Simulation summary

- Hf2Zr2S5Te3 (Pm), -3.6% uniaxial strain along [001]: rev-vdW-DF2 density of states within about 0.4 eV of the Fermi level 0.201 states/eV per atom, energy relative to the unstrained cell 11.16 meV/atom, uniaxial stress, positive in tension -3.784 GPa
- Ba5 O14 V5 (No. 164): r²SCAN-L density of states within about 0.4 eV of the Fermi level 0.307 states/eV per atom, spin polarisation near the Fermi level 84.88 %, largest spin moment on one atom 1.957 μB
- Al6 Fe5 Mn1 (No. 123), under +2.25% shear between [110] and [001]: rMS-RPBEl density of states within about 0.4 eV of the Fermi level 0.924 states/eV per atom, spin polarisation near the Fermi level -61.55 %, largest spin moment on one atom 2.383 μB
- Co1 Mg1 Ni3 O8 (No. 166): DFT-LDA density of states within about 0.4 eV of the Fermi level 0.690 states/eV per atom
- Cu1 Mo1 Se4 (No. 2): HSE density of states within about 0.4 eV of the Fermi level 0.381 states/eV per atom
- C4 Nb1 W2 Zr1 (No. 74), Imma configuration, 62% heteroatomic pairs: r²SCAN density of states within about 0.4 eV of the Fermi level 0.376 states/eV per atom, energy relative to the P2/m order 57.33 meV/atom
- S1 Se3 V2 (No. 25), in the unit cell of Mo2SSe3: rev-vdW-DF2 density of states within about 0.4 eV of the Fermi level 0.450 states/eV per atom, spin polarisation near the Fermi level -17.28 %, largest spin moment on one atom 0.930 μB
- Rh2 Si2 U1 (No. 69): DFT-LDA density of states within about 0.4 eV of the Fermi level 1.569 states/eV per atom, largest spin moment on one atom 1.545 μB; vs observed: Rh2 Si2 U1 (ThCr2Si2 type, I4/mmm): ordered moment = 1.95 μB (for U)
- La1 N1 Si2 Zn2 (No. 123): GGA-PBEsol density of states within about 0.4 eV of the Fermi level 0.422 states/eV per atom
- Au1 In1 Sr1 (No. 62): GGA-PBEsol density of states within about 0.4 eV of the Fermi level 0.498 states/eV per atom
- In2 Pu1 (No. 65), +2.25% biaxial strain parallel to (100): TASK (remark: not the ground state) density of states within about 0.4 eV of the Fermi level 1.455 states/eV per atom, largest spin moment on one atom 5.630 μB
- Au1 Mn1 Se4 (No. 10), UUD spin structure: r²SCAN density of states within about 0.4 eV of the Fermi level 0.361 states/eV per atom, spin polarisation near the Fermi level 11.54 %, largest spin moment on one atom 3.968 μB
- Ca1 O12 Zn7 (No. 204), +1% biaxial strain parallel to (001): r²SCAN density of states within about 0.4 eV of the Fermi level 0.727 states/eV per atom, energy relative to the unstrained cell 1.200 meV/atom, mean in-plane stress, positive in tension 1.918 GPa
- Ga1 Hf4 Mn1 (No. 124): HSE density of states within about 0.4 eV of the Fermi level 0.710 states/eV per atom
- C6 Mo2 Nb1 Si3 (No. 156): r²SCAN density of states within about 0.4 eV of the Fermi level 0.397 states/eV per atom
- B1 C2 Ni3 Sc6 Zn3 (No. 12): r²SCAN density of states within about 0.4 eV of the Fermi level 0.654 states/eV per atom